DFT results

| Formula | Symmetry | System | Theory | Result |
|---|---|---|---|---|
| (010)-oriented AgPtLa2Mg4 surface | Amm2 | 8.8 Å thick | HSE06 hybrid DFT | calculated band-gap energy 0.0 eV |
| (10-10)-oriented In2La3Ge surface | P-3m1 | 14.0 Å thick | DFT (PBEsol) | electron work function 3.1 eV |
| Y2C3N6 | P-1 | Rh at the Y position (RhY), on 1 of 6 sublattice sites | r2SCAN meta-GGA | ΔE_sub 8.4 eV |
| InCdPSe | R3m | - | DFT (PBEsol) | lowest Γ-point phonon frequency excluding acoustic modes (imaginary reported as negative) 41.41 1/cm |
| Mg2RaS3 | Immm | - | HLE16 | calculated E_g^dir 3.999 eV |
| H2HgNCl | Pmma | two-dimensional (2D) nanosheet, 2-layer | rVV10 | E_vac − E_VBM 7.8 eV |
| Hg5CdSeTe5 | P1 | neutral Te vacancy (VTe) (site 1 of 5), 24-atom host supercell, chemical potentials taken from the elemental phases | PET-OMAD-S (machine-learned potential) | formation enthalpy 1.4 eV |
| (10-10)-oriented PdHfAs surface | P-62m | 11.5 Å thick | r2SCAN+SOC | density of states within about 0.2 eV of the Fermi energy 0.558 states/eV per atom |
| Al2GaPAs2 | C2/m | - | DFT (PBEsol) | density of states within about 0.4 eV of the Fermi energy 0.393 states/eV per atom |
| (11-20)-oriented Ba3As surface | R-3m | 9.2 Å thick | HSE06 hybrid DFT | calculated band-gap energy 0.0 eV |
| Ta2Cr2O11 | R-3m | sheet, 1 layer | HSE06+D3 | calculated band-gap energy 3.3 eV |
| ordered SnS1.75Te0.25 | Pm | - | MS1 | density of states within about 0.4 eV of the Fermi energy 0.089 states/eV per atom |